Simulation summary

GaCo₃Gd₃ [#63] by r²SCAN -> mean Bader charge (Gd) 1.26 e, mean Bader charge (Co) -1.03 e, mean Bader charge (Ga) -0.71 e
Ta2Nb2Tc [I4/mmm] by r²SCAN -> mean Bader charge (Ta) 0.47 e, mean Bader charge (Nb) 0.07 e, mean Bader charge (Tc) -1.08 e